Computed values

DFT (r2SCAN) predicts that Cs3Gd(PO4)2 (P21) has an other spins edge below the valence band top of 0.03 eV and an other spins edge above the conduction band bottom of 0.46 eV.
r²SCAN+U predicts that Li2Ni3F8 (C2/m) has an other spins edge below the valence band top of 0.11 eV and an other spins edge above the conduction band bottom of 0.70 eV.
r²SCAN+U gives Rb2Co(SeO4)2·6H2O Tutton's salt an other spins edge below the valence band top of 0.37 eV and an other spins edge above the conduction band bottom of 0.02 eV.
r²SCAN+U predicts that NaScPuBr6 (P-31c) has an other spins edge below the valence band top of 3.35 eV and an other spins edge above the conduction band bottom of 0.38 eV.